Calculated properties

Task: estimate the DFT (r2SCAN) result for Sc2Cu2Ga (P4/mbm).
Answer: bulk modulus B 98 GPa